{"compound": "rhombohedral MnP2S6", "space_group": "R3, rhombohedral", "method": "r²SCAN+rVV10", "mn* parallel to the (001) plane [m_0]": 1.6, "electron effective mass along [001] [m_0]": 7.5}
{"compound": "monoclinic CsAsOF4", "space_group": "P2_1/c, monoclinic", "method": "r²SCAN", "conduction-band effective mass at 13° from the c axis [m_0]": 0.77, "b-axis electron effective mass [m_0]": 0.90, "me* at 13° from the (100) plane normal [m_0]": 0.98}
{"compound": "FrLiI2", "space_group": "P4/nmm", "method": "r²SCAN+rVV10", "mn* parallel to the (001) plane [m_0]": 0.30, "electron effective mass along [001] [m_0]": 0.37}
{"compound": "TlC3H2Se", "space_group": "P-1", "method": "r²SCAN", "electron effective mass at 9° from the b axis [m_0]": 0.29, "effective electron mass at 18° to the [1−11] direction [m_0]": 1.4, "me* at 18° from the (100) plane normal [m_0]": 3.4}
{"compound": "RbAl(NH2)4", "space_group": "P4/n", "method": "r²SCAN+rVV10", "mn* parallel to the (001) plane [m_0]": 0.42, "electron effective mass along [001] [m_0]": 0.45}
{"compound": "monoclinic Li2CrF6", "space_group": "P2_1/c, monoclinic", "method": "r²SCAN+U", "conduction-band effective mass at 5° from the c axis [m_0]": 15, "b-axis electron effective mass [m_0]": 22}
{"compound": "BaCo3O6", "space_group": "C2/m", "method": "r²SCAN+U", "me* at 2° from the ab-plane normal [m_0]": 23, "electron effective mass at 2° from the a axis [m_0]": 39}
{"compound": "SrAl2As2", "space_group": "R-3m", "method": "r²SCAN+rVV10", "mn* parallel to the (001) plane [m_0]": 0.24, "electron effective mass along [001] [m_0]": 1.8}
{"compound": "tetragonal LiBSe2", "space_group": "I-42d, tetragonal", "method": "r²SCAN", "mn* parallel to the (001) plane [m_0]": 0.50, "electron effective mass along [001] [m_0]": 0.31}
{"compound": "HoCrO4F", "space_group": "C2/m", "method": "r²SCAN", "effective electron mass at 8° to the [10−1] direction [m_0]": 1.7, "b-axis electron effective mass [m_0]": 2.5, "effective electron mass at 12° to the [101] direction [m_0]": 2.7}
{"compound": "K4Y3ScSe8", "space_group": "R-3m", "method": "r²SCAN+rVV10", "mn* parallel to the (001) plane [m_0]": 0.68, "electron effective mass along [001] [m_0]": 1.1}
{"compound": "rhombohedral Mg3Ni3MnO8", "space_group": "R-3m, rhombohedral", "method": "r²SCAN+U", "mn* parallel to the (001) plane [m_0]": 1.8, "electron effective mass along [001] [m_0]": 7.5}
{"compound": "triclinic Tb2CuGe4O12", "space_group": "P-1, triclinic", "method": "r²SCAN", "me* at 29° from the (100) plane normal [m_0]": 13, "effective electron mass at 11° to the [10−1] direction [m_0]": 41}
{"compound": "triclinic Lu11Y5O24", "space_group": "P1, triclinic", "method": "r²SCAN", "me* at 17° from the ab-plane normal [m_0]": 0.48, "electron effective mass at 17° from the b axis [m_0]": 0.49, "electron effective mass at 20° from the a axis [m_0]": 0.50}
{"compound": "triclinic zirconium titanate (ZrTiO4)", "space_group": "P1, triclinic", "method": "r²SCAN", "me* at 3° from the (100) plane normal [m_0]": 2.5, "electron effective mass at 4° from the normal to the ac plane [m_0]": 46}
{"compound": "rhombohedral Tl2InAlF6", "space_group": "R-3, rhombohedral", "method": "r²SCAN", "mn* parallel to the (001) plane [m_0]": 0.67, "electron effective mass along [001] [m_0]": 0.46}